Simulation summary

hexagonal AlGaMo4C2 in P-6m2, hexagonal by r²SCAN -> mean Bader basin volume (Mo) 14.8 Å³, mean Bader basin volume (Ga) 16.0 Å³, mean Bader basin volume (Al) 12.6 Å³, mean Bader basin volume (C) 9.0 Å³
Mg2ZrAu3 in P4/mmm by r²SCAN -> volume 18 Å³/atom